Simulation summary

corundum (Al<sub>2</sub>O<sub>3</sub>), interstitial tantalum (Ta<sub>i</sub>), total magnetic moment 2 μB for q = -1 and 1 μB for q = -2, metastable configuration at q = -2 / DD-r²SCAN + one-dimensional multiphonon theory with HSE06 coupling (remark: one charge is never the lowest (negative U); the spin is unsure; other routes probably dominate; such values missed their lab check badly, and real capture can be far faster) / direct multiphonon capture cross-section at 300 K (electron capture at charge -1): 5e-20 cm²
rutile SnO2 (P42/mnm), Mg on Sn's site, net spin 1 μB at charge -1 and 0 μB at charge -2 / HSE06 + one-dimensional multiphonon theory (remark: other routes probably dominate; such values missed their lab check badly, and real capture can be far faster) / direct multiphonon capture cross-section at 300 K (electron capture at charge -1): 1.9e-21 cm² / direct multiphonon capture cross-section at 150 K (electron capture at charge -1): 6.4e-22 cm² / direct multiphonon capture cross-section at 450 K (electron capture at charge -1): 2.9e-21 cm² / direct multiphonon capture coefficient at 300 K (electron capture at charge -1): 4.6e-14 cm³/s / activation energy of the capture cross-section near 300 K (electron capture at charge -1): 0.03 eV
monoclinic InGaZnO<sub>4</sub> (#10), hafnium–oxygen defect pair (Hf<sub>In</sub>–O<sub>i</sub>), cation-ordered model, 6-fold O-coordinated In site, mean neighbour distance 2.19 Å, spin moment 1 μB at charge 0 and 0 μB at charge -1 / r²SCAN + one-dimensional multiphonon theory with HSE06 coupling (remark: one charge is never the lowest (negative U); from an extrapolated curve; other routes probably dominate; such values missed their lab check badly, and real capture can be far faster) / direct multiphonon capture cross-section at 300 K (hole capture at charge -1): 7.1e-15 cm²
anatase TiO<sub>2</sub> (#141), substitutional aluminum impurity at the titanium site (Al<sub>Ti</sub>), spin state with total moment 2 μB for defect charge +1 and 1 μB for defect charge 0 / HSE06 + one-dimensional multiphonon theory (remark: the same atoms are lower as another defect; from an extrapolated curve; other routes probably dominate; such values missed their lab check badly, and real capture can be far faster) / direct multiphonon capture cross-section at 300 K (electron capture at charge +1): 1.7e-21 cm² / direct multiphonon capture cross-section at 150 K (electron capture at charge +1): 3.5e-22 cm² / direct multiphonon capture cross-section at 450 K (electron capture at charge +1): 1.1e-20 cm² / direct multiphonon capture coefficient at 300 K (electron capture at charge +1): 2.2e-14 cm³/s / activation energy of the capture cross-section near 300 K (electron capture at charge +1): 0.10 eV
4H-SiC, boron–vacancy defect pair (B<sub>C</sub>–v<sub>Si</sub>), hh configuration (C at an h site, Si at an h site), magnetic moment 0 μB in charge state +1 and 1 μB in charge state 0 / r²SCAN + one-dimensional multiphonon theory with HSE06 coupling (remark: one charge is never the lowest (negative U); the same atoms are lower as another defect; the spin is unsure; it has rearranged away from the named sites; the carrier changes its orbital on the way; from an extrapolated curve; such values missed their lab check badly, and real capture can be far faster) / direct multiphonon capture cross-section at 300 K (electron capture at charge +1): 2.1e-14 cm²
Si, germanium–nitrogen defect pair (Ge<sub>Si</sub>–N<sub>Si</sub>), spin state with total moment 0 μB for defect charge +1 and 1 μB for defect charge 0 / HSE06 + one-dimensional multiphonon theory (remark: the carrier changes its orbital on the way; such values missed their lab check badly, and real capture can be far faster) / direct multiphonon capture cross-section at 300 K (hole capture at charge 0): 5.5e-15 cm² / direct multiphonon capture cross-section at 150 K (hole capture at charge 0): 4.6e-15 cm² / direct multiphonon capture cross-section at 450 K (hole capture at charge 0): 6e-15 cm² / direct multiphonon capture coefficient at 300 K (hole capture at charge 0): 8.6e-08 cm³/s / activation energy of the capture cross-section near 300 K (hole capture at charge 0): 0.01 eV
β-Si<sub>3</sub>N<sub>4</sub>, boron–vacancy defect pair (B<sub>Si</sub>–v<sub>N</sub>), N site with 3 Si ligands, mean bond length 1.73 Å, net spin moment 1 μB when the charge is +1 and 0 μB when it is 0 / HSE06 + one-dimensional multiphonon theory (remark: one charge is never the lowest (negative U); from an extrapolated curve; such values missed their lab check badly, and real capture can be far faster) / direct multiphonon capture cross-section at 300 K (hole capture at charge 0): 4.2e-17 cm² / direct multiphonon capture cross-section at 150 K (hole capture at charge 0): 3.1e-17 cm² / direct multiphonon capture cross-section at 450 K (hole capture at charge 0): 5.4e-17 cm² / direct multiphonon capture coefficient at 300 K (hole capture at charge 0): 4.8e-10 cm³/s / activation energy of the capture cross-section near 300 K (hole capture at charge 0): 0.02 eV
GaAs, boron–vacancy defect pair (B<sub>Ga</sub>–v<sub>As</sub>), spin state with total moment 0 μB for defect charge +3 and 1 μB for defect charge +2 / HSE06 + one-dimensional multiphonon theory (remark: one charge is never the lowest (negative U); such values missed their lab check badly, and real capture can be far faster) / direct multiphonon capture cross-section at 300 K (hole capture at charge +2): 4.1e-18 cm² / direct multiphonon capture cross-section at 150 K (hole capture at charge +2): 1.5e-18 cm² / direct multiphonon capture cross-section at 450 K (hole capture at charge +2): 5.8e-18 cm² / direct multiphonon capture coefficient at 300 K (hole capture at charge +2): 6.3e-11 cm³/s / activation energy of the capture cross-section near 300 K (hole capture at charge +2): 0.03 eV
HfZrO<sub>4</sub> (#7), silicon–vacancy defect pair (Si<sub>Hf</sub>–v<sub>O</sub>), 2Hf+1Zr-coordinated O site (mean 2.11 Å), net spin polarization 1 μB in the +1 charge state and 0 μB in the 0 charge state, +1 state taken in its metastable configuration / DD-r²SCAN + one-dimensional multiphonon theory with HSE06 coupling (remark: it has rearranged away from the named sites; one charge is never the lowest (negative U); other routes probably dominate; depends on where the coupling is taken; such values missed their lab check badly, and real capture can be far faster) / direct multiphonon capture cross-section at 300 K (electron capture at charge +1): 1.1e-18 cm²
wurtzite GaN (P63mc), Fe on Ga's site next to a vacancy of Ga, net spin 2 μB at charge 0 and 3 μB at charge -1 / r²SCAN + one-dimensional multiphonon theory with HSE06 coupling (remark: the spin is unsure; may be a broken-symmetry spin state; from an extrapolated curve; other routes probably dominate; such values missed their lab check badly, and real capture can be far faster) / direct multiphonon capture cross-section at 300 K (electron capture at charge 0): 9.3e-24 cm²
BN (F-43m), interstitial B, net spin 1 μB at charge 0 and 0 μB at charge -1 / HSE06 + one-dimensional multiphonon theory (remark: such values missed their lab check badly, and real capture can be far faster) / direct multiphonon capture cross-section at 300 K (electron capture at charge 0): 7.4e-19 cm² / direct multiphonon capture cross-section at 150 K (electron capture at charge 0): 1e-18 cm² / direct multiphonon capture cross-section at 450 K (electron capture at charge 0): 6.6e-19 cm² / direct multiphonon capture coefficient at 300 K (electron capture at charge 0): 1.4e-11 cm³/s / activation energy of the capture cross-section near 300 K (electron capture at charge 0): -0.01 eV
baddeleyite-type HfO<sub>2</sub>, magnesium–hydrogen defect pair (Mg<sub>Hf</sub>–H<sub>i</sub>), total magnetic moment 1 μB for q = -2 and 0 μB for q = -3, metastable configuration at q = -2 / DD-r²SCAN + one-dimensional multiphonon theory with HSE06 coupling (remark: one charge is never the lowest (negative U); the pair isn't bound at some charges; one vibration describes it poorly; the carrier changes its orbital on the way; from an extrapolated curve; such values missed their lab check badly, and real capture can be far faster) / direct multiphonon capture cross-section at 300 K (electron capture at charge -2): 4.1e-19 cm²
beta-Ga2O3 (C2/m), Ti on Ga's site next to a vacancy of O, on the Ga site with 6 O neighbours at a mean 2.00 Å and the O site with 3 Ga neighbours at a mean 1.87 Å, net spin 1 μB at charge +2 and 0 μB at charge +1, in a metastable form at charge +2 / r²SCAN + one-dimensional multiphonon theory with HSE06 coupling (remark: one charge is never the lowest (negative U); the pair isn't bound at some charges; the host also self-traps holes; the repulsion is overstated; such values missed their lab check badly, and real capture can be far faster) / direct multiphonon capture cross-section at 300 K (hole capture at charge +1): 1.9e-20 cm²
bixbyite In2O3 (Ia-3), Ti on In's site next to a vacancy of In, on the In site with 6 O neighbours at a mean 2.18 Å and the In site with 6 O neighbours at a mean 2.19 Å, net spin 1 μB at charge +1 and 0 μB at charge 0 / r²SCAN + one-dimensional multiphonon theory with HSE06 coupling (remark: one charge is never the lowest (negative U); a lower electronic state was found; other routes probably dominate; such values missed their lab check badly, and real capture can be far faster) / direct multiphonon capture cross-section at 300 K (electron capture at charge +1): 4.6e-18 cm²
tetragonal SrTiO<sub>3</sub>, substitutional cobalt impurity at the titanium site (Co<sub>Ti</sub>), total magnetic moment 1 μB for q = 0 and 2 μB for q = -1, metastable configuration at q = -1 / r²SCAN + one-dimensional multiphonon theory with HSE06 coupling (remark: the spin is unsure; a lower electronic state was found; the carrier changes its orbital on the way; depends on the cell's size; may include a distortion of the host itself; other routes probably dominate; such values missed their lab check badly, and real capture can be far faster) / direct multiphonon capture cross-section at 300 K (hole capture at charge -1): 2.5e-15 cm²
ZnO, copper–vacancy defect pair (Cu<sub>Zn</sub>–v<sub>Zn</sub>), spin state with total moment 4 μB for defect charge +1 and 3 μB for defect charge 0 / HSE06 + one-dimensional multiphonon theory (remark: the spin is unsure; the carrier changes its orbital on the way; near or past the s-wave limit, so it only shows fast capture; such values missed their lab check badly, and real capture can be far faster) / direct multiphonon capture cross-section at 300 K (hole capture at charge 0): 2.4e-14 cm² / direct multiphonon capture cross-section at 150 K (hole capture at charge 0): 3.7e-14 cm² / direct multiphonon capture cross-section at 450 K (hole capture at charge 0): 1.9e-14 cm² / direct multiphonon capture coefficient at 300 K (hole capture at charge 0): 2.2e-07 cm³/s / activation energy of the capture cross-section near 300 K (hole capture at charge 0): -0.02 eV